DFT results

Compound & Symmetry & Theory & CBM effective mass [m_e] \\
\hline
zinc-blende MgSe & F$\bar{4}$3m, #216 & HSE06 hybrid DFT & 0.20 \\